NbO (space group P-6m2); DFT-LDA (remark: doubtful: it includes the strain energy of another functional's geometry); E_f -1.9 eV atom⁻¹ [experiment: NbO (Pm-3m): formation enthalpy -99.9 kcal/mol (298 K)]
InGaSbAs (space group Cm); r²SCAN; volumetric mass density 5.507 g/cc; mean nearest-neighbour distance 2.574 Å; length of lattice vector a 14.38 Å; lattice parameter b 4.332 Å; lattice parameter c 7.499 Å; conventional-cell β 100.1 deg
SnZrPb2O6 (space group No. 25), +1% biaxial strain parallel to (001); SevenNet-l3i5+D3(BJ) (machine-learned potential); elastic strain energy 2.239 meV per atom; average in-plane stress (tensile positive) 2.455 GPa
Ti2SrBaO6 (space group No. 123), +0.8% biaxial strain parallel to (001); rigid-ion Morse (force field); volume 13 Å³ per atom
ReTe2 (space group No. 164); GGA-PBEsol (remark: doubtful: it includes the strain energy of another functional's geometry); E_f 0.3 eV atom⁻¹
Mo4AlGeC2 (space group P-6m2), +2.4% biaxial strain in the (10-10) plane; PET-OMat-S (machine-learned potential); volume 14 Å³ per atom
Pd5Mn3 (space group No. 123), non-spin-polarized; DFT-LDA (remark: doubtful: it includes the strain energy of another functional's geometry); total energy relative to the ferromagnetically initialized calculation 91.25 meV per Mn atom
Mg2SnSiN4 (space group I-42m); HSE; theoretical bandgap energy 2.7 eV